Simulation summary

Within r²SCAN, Cu9Ag [Pmmm] is found to have a Cu–Cu nearest-neighbor distance of 2.51 Å and an Ag–Ag nearest-neighbor distance of 2.61 Å.

Y₂MgRh₄Si₃ [P4̄m2] was studied in r²SCAN, where its Fermi-level density of states equals 0.64 per eV per atom.

Within r²SCAN, Zr₂GeSi [Amm2] is found to have a nearest-neighbour Ge–Si distance of 2.52 Å and a nearest-neighbour Zr–Si distance of 2.72 Å.

Sr₃PdSn₃Bi₂ [P6̄2m] was studied in r2SCAN+rVV10, where its real permittivity ε′ at 633 nm equals 1.7 and its ε2 at 633 nm equals 14.